amorphous SiO2 with 4.1 OH/nm², reaction RuCpEt(CO)2 → Ru(C5H5)Et(CO)* + CO (RuCpEt(CO)2 = dicarbonyl(cyclopentadienyl)(ethyl)ruthenium), surface cell area 1.45 nm², p = 10 Pa | transition-state theory on optB88-vdW//r²SCAN+rVV10 (remark: r2SCAN+rVV10 missed its lab check on sticking probabilities; one patch of a glass that a learned potential made; the slab has a lower form; with estimated vibrations) | log10 k_fwd (k_fwd in s⁻¹, adsorbed reactant) at 250 °C: -7.4
amorphous Si3N4, surface groups: 4.3 NH2/nm² + 4.3 NH/nm², reaction [CH3O3S]* + HfCl4 → Cl* + [CH3O3S]HfCl3 at a full inhibitor layer of methanesulfonic acid (bound by MeSO3H + NH2* → CH3SO3* + NH3; 3.4 per nm²), less one molecule per cell,, surface cell area 1.16 nm², p = 10 Pa | transition-state theory on ωB97M-V//r²SCAN+rVV10 (remark: not checked against measurements; its edge-sharing tetrahedra may be unusually reactive; one patch of a glass that a learned potential made; the slab has a lower form; with estimated vibrations) | log10 k_fwd (k_fwd in s⁻¹, adsorbed reactant) at 250 °C: -5.8
amorphous Al2O3 with 7.2 OH/nm², reaction MoCl5 → MoCl4* + Cl* at a full inhibitor layer of butylphosphonic acid (bound by BuPO3H2 + OH* → PC4H10O3* + H2O; 5.4 per nm²), surface cell area 1.11 nm², p = 10 Pa | transition-state theory on HSE06-D3(BJ)//r²SCAN+rVV10 (remark: not checked against measurements; from a constrained structure, not a true saddle; one patch of a glass that a learned potential made; the reference layer relaxed to a lower form; the slab has a lower form; with estimated vibrations) | log10 k_fwd (k_fwd in s⁻¹, adsorbed reactant) at 400 °C: -63.5
amorphous HfO2 with 6.7 OH/nm², reaction O-[C3H9Si]* + Hf(NEtMe)4 → O-Hf(NEtMe)3* + [C3H9Si]NEtMe (Hf(NEtMe)4 = tetrakis(ethylmethylamido)hafnium) at a full inhibitor layer of (dimethylamino)trimethylsilane (bound by SiMe3(NMe2) + H* → SiC3H9* + C2H7N; 2.5 per nm²), less one molecule per cell,, surface cell area 1.19 nm², p = 10 Pa | transition-state theory on optB88-vdW//r²SCAN+rVV10 (remark: not checked against measurements; crowded by its periodic images; one patch of a glass that a learned potential made; other bonds change too; with estimated vibrations) | log10 k_fwd (k_fwd in s⁻¹, adsorbed reactant) at 250 °C: -5.1
bare Ru(0001), reaction Ru(dmbd)(CO)3 → Ru(dmbd)(CO)3* (between the inhibitors; Ru(dmbd)(CO)3 = tricarbonyl(2,3-dimethylbutadiene)ruthenium) at a full inhibitor layer of ethanol (bound by EtOH → C2H5O* + ½ H2; 5.7 per nm²), less one molecule per cell,, 1.57 nm² cell, gas at 10 Pa | transition-state theory on rev-vdW-DF2//r²SCAN+rVV10 (remark: not checked against measurements; from a constrained structure, not a true saddle; the inhibitors move aside, over an unknown barrier; the top may be a constrained point on the way into the layer; with estimated vibrations) | log10 k_fwd (k_fwd in s⁻¹, adsorbed reactant) at 250 °C: -4.7